According to SG4, AlIn5As4Sb2 (space group Pm, No. 6) has a formation energy of -0.10 eV per atom.
At the PBEsol level, IrTiP (space group P-62m, No. 189) shows a formation energy of -1.07 eV per atom.
At the r²SCAN level, RuTa8 (space group I4/mmm, No. 139) shows a formation energy of -0.14 eV per atom.
According to PBEsol, Sc4GeO8 (space group C2/m, No. 12) has a formation energy of -3.11 eV per atom.